Computed values

SevenNet-0 (machine-learned potential) run on ordered Mg0.5Cd0.5CuO2 (P3m1, No. 156) finished: lowest optical phonon at the zone centre (negative if imaginary) = 61.89 cm⁻¹
MACE-MPA-0 (machine-learned potential) run on VTe2, sheet, on the lattice of MoTe2 finished: lowest optical phonon at the zone centre (negative if imaginary) = 79.86 cm⁻¹
PET-MAD-S 1.6 (machine-learned potential) run on Mo2WZr3N6 (P3m1, No. 156) finished: lowest optical phonon at the zone centre (negative if imaginary) = 76.24 cm⁻¹
MACE-MPA-0 (machine-learned potential) run on Pb6C5 (C2/m, No. 12) finished: lowest optical phonon at the zone centre (negative if imaginary) = 43.51 cm⁻¹
PBE run on LiNaTe (P4/nmm, No. 129) finished: lowest optical phonon at the zone centre (negative if imaginary) = 69.79 cm⁻¹, mean electronic relative permittivity = 5.201, long-wavelength refractive index (mean over directions) = 2.281, birefringence (extraordinary less ordinary index) = -0.055
WC run on Sn2PdLi (Fm-3m, No. 225) finished: lowest optical phonon at the zone centre (negative if imaginary) = 85.57 cm⁻¹
MACE-MPA-0 (machine-learned potential) run on Mo2NbNi (Fm-3m, No. 225) finished: lowest optical phonon at the zone centre (negative if imaginary) = 104.4 cm⁻¹
GFN1-xTB (tight binding) run on ordered Al0.25Ga0.75P (P-43m, No. 215), +3% isotropic strain within the (001) plane finished: lowest optical phonon at the zone centre (negative if imaginary) = 91.63 cm⁻¹
MACE-MPA-0 (machine-learned potential) run on fluorite-type CoSi2 (Fm-3m), -3% uniaxial strain along [110] finished: lowest optical phonon at the zone centre (negative if imaginary) = 300.7 cm⁻¹
GFN1-xTB (tight binding) run on InGa2As3 (Imm2), +1% biaxial strain in the (010) plane finished: lowest optical phonon at the zone centre (negative if imaginary) = 40.07 cm⁻¹
PBEsol run on rock-salt NaH, -2.4% axial strain in the [001] direction finished: lowest optical phonon at the zone centre (negative if imaginary) = 500.5 cm⁻¹, mean electronic relative permittivity = 3.246, long-wavelength refractive index (mean over directions) = 1.802, birefringence (extraordinary less ordinary index) = -0.018 [lab value: unstrained NaH (Fm-3m): refractive index 1.47 (at 589 nm, 298 K)]
optB88-vdW run on 2H-WSe2 (P63/mmc), -3.6% biaxial strain in the (0001) plane finished: lowest optical phonon at the zone centre (negative if imaginary) = 20.56 cm⁻¹
SevenNet-l3i5 (machine-learned potential) run on Ni2ZrCoSi4 (Pm, No. 6) (remark: doubtful: it relaxed to a cell whose proportions differ from the given one's by over 8%) finished: lowest optical phonon at the zone centre (negative if imaginary) = 108.5 cm⁻¹
PET-MAD-S 1.6 (machine-learned potential) run on SnP3 (R-3m, No. 166), at 8 GPa finished: lowest optical phonon at the zone centre (negative if imaginary) = 80.87 cm⁻¹
PET-OMat-S (machine-learned potential) run on ZnHgCdS3 (P3m1, No. 156) finished: lowest optical phonon at the zone centre (negative if imaginary) = 29.42 cm⁻¹
PBE+D3(BJ) run on trigonal Se (P3221, No. 154), -1.6% isotropic strain within the (10-10) plane finished: lowest optical phonon at the zone centre (negative if imaginary) = 131.1 cm⁻¹
PBEsol run on ordered AlP0.5As0.5 (P3m1, No. 156) finished: lowest optical phonon at the zone centre (negative if imaginary) = 82.51 cm⁻¹
PBEsol run on La2Rh2Li (P4/mbm) finished: lowest optical phonon at the zone centre (negative if imaginary) = 31.21 cm⁻¹
PBE run on 3C-AlN, uniaxial ε_[001] = +2%, ε_⊥ = 0 finished: lowest optical phonon at the zone centre (negative if imaginary) = 615.7 cm⁻¹, mean electronic relative permittivity = 4.661, long-wavelength refractive index (mean over directions) = 2.159, birefringence (extraordinary less ordinary index) = -0.002 [lab value: unstrained AlN (P63mc): refractive index 2.1 (infrared); unstrained AlN (zinc blende, F-43m): electronic permittivity 4.2]
PET-MAD-S 1.6+D3(BJ) (machine-learned potential) run on Na2SnMoO6 (R-3) finished: lowest optical phonon at the zone centre (negative if imaginary) = 65.98 cm⁻¹
MACE-MPA-0 (machine-learned potential) run on Cu2GeO2 (C2/c, No. 15) finished: lowest optical phonon at the zone centre (negative if imaginary) = 39.59 cm⁻¹
PBE+D3(BJ) run on NbPF (P-6m2) finished: lowest optical phonon at the zone centre (negative if imaginary) = 20.42 cm⁻¹
PBEsol run on ordered Mg0.5Zn0.5O (Pmc21, No. 26), uniaxial ε_[100] = +2%, ε_⊥ = 0 finished: lowest optical phonon at the zone centre (negative if imaginary) = 99.79 cm⁻¹
PBE run on ordered TaAs0.5P0.5 (Imm2, No. 44), uniaxial ε_[010] = +4.5%, ε_⊥ = 0 finished: lowest optical phonon at the zone centre (negative if imaginary) = 122.1 cm⁻¹
AM05 run on BaPbAsI (Pmm2) (remark: doubtful: it relaxed to a cell whose proportions differ from the given one's by over 8%) finished: lowest optical phonon at the zone centre (negative if imaginary) = -30.18 cm⁻¹
PBE run on KLiTa2O6 (R3m) finished: lowest optical phonon at the zone centre (negative if imaginary) = -236.2 cm⁻¹
MACE-MPA-0 (machine-learned potential) run on VTa2CN2 (Pm, No. 6) finished: lowest optical phonon at the zone centre (negative if imaginary) = 84.63 cm⁻¹
PET-OMat-S (machine-learned potential) run on MoTiC (I-4m2, No. 119) finished: lowest optical phonon at the zone centre (negative if imaginary) = 133.6 cm⁻¹
PET-OMAD-S (machine-learned potential) run on FeSeS (Pmn21, No. 31), -1.2% isotropic strain within the (100) plane finished: lowest optical phonon at the zone centre (negative if imaginary) = 163.0 cm⁻¹
WC run on cubic perovskite HfSrO3 finished: lowest optical phonon at the zone centre (negative if imaginary) = 18.26 cm⁻¹
PET-OMAD-S (machine-learned potential) run on SrCaF4 (R-3m), +3% biaxial strain in the (0001) plane, other dimensions held finished: lowest optical phonon at the zone centre (negative if imaginary) = 107.6 cm⁻¹
SevenNet-l3i5 (machine-learned potential) run on Hf2PtNiSi4 (Pm) finished: lowest optical phonon at the zone centre (negative if imaginary) = 84.83 cm⁻¹